vdW-DF-C09 predicts that TaNb2VO10 [Pm] has an energy of formation of -2.80 eV/atom.
GGA-PBE predicts that GaAl2P2As [No. 44] (remark: doubtful: it includes the strain energy of another functional's geometry) has an energy of formation of -0.51 eV/atom.